1. tetragonal CsCaP (P4/nmm): r2SCAN lattice constant a 5.082 Å, lattice constant c 8.106 Å
2. Hf2TiSi2 (C2/m): PBEsol density of states within about 0.4 eV of the Fermi level 0.655 states/eV per atom
3. orthorhombic Mo4Pt3Ag (Cmm2), neutral antisite Mo on the Ag sublattice, 32-atom cell: PBEsol density of states within about 0.4 eV of the Fermi level 0.638 states/eV per atom
4. monoclinic Pb6S5 (C2/m): PET-MAD-S 1.6 (machine-learned potential) shear modulus (Hill average) 20.32 GPa, Young's modulus (Hill average) 52.58 GPa, Poisson's ratio (Hill average) 0.294, longitudinal speed of sound in a polycrystal 3.000 km/s, transverse speed of sound in a polycrystal 1.620 km/s, elastic Debye temperature 178.6 K
5. Y2Pt2In (P4/mbm), (100) surface, 7.7 Å film: r2SCAN+SOC work function 3.27 eV
6. orthorhombic NiSeO4 (Cmcm), Nb-on-Se substitution, 1 in 6: r2SCAN (remark: doubtful: the moment doesn't fit the electron count, so bands are partly filled on this k-mesh) computed widest gap near the Fermi level 1.344 eV, computed gap between filled and empty levels 0.000 eV
7. hexagonal Zr2BiAs (P63/mmc), Sb-on-Bi substitution, 1 in 8: HISS density of states within about 0.4 eV of the Fermi level 0.233 states/eV per atom
8. rhombohedral Ba2NiCu (R3m): r2SCAN volume 34.3 Å³ per atom
9. tetragonal Zr2Pt3PdSi4 (P-4m2), neutral missing Pd atom, 40-atom cell: r2SCAN mean outward shift of the defect site's first shell of neighbours -0.081 Å, largest shift of a host atom 0.209 Å
10. orthorhombic Ti3FeN (Cmcm): PET-OMat-S (machine-learned potential) bulk modulus 183 GPa
11. monoclinic In5Ga2P4As3 (Cm), neutral missing As atom (site 3 of 3), 42-atom cell: r2SCAN mean outward shift of the defect site's first shell of neighbours -0.264 Å, largest shift of a host atom 0.468 Å
12. PdCu3, (100)-cut slab, about 7 Å thick: HSE06 density of states within about 0.2 eV of the Fermi level 0.229 states/eV per atom